C6Cl2N4S2 in #14 (at 6 GPa) was studied in LDA, where its theoretical band-gap energy equals 0.70 eV.
Within vdW-DF-cx, AuLuSi in #187 (+1.5% uniaxial strain along [0001]) is found to have a theoretical band-gap energy of 0.00 eV.
Within r²SCAN-L, C2H4S2 in Pna21 is found to have a theoretical band-gap energy of 2.12 eV.
Within HISS, S in I4/mmm (at 2 GPa) is found to have a theoretical band-gap energy of 0.00 eV. As measured, S (Fddd) at ambient pressure has a band gap of 2.5 eV.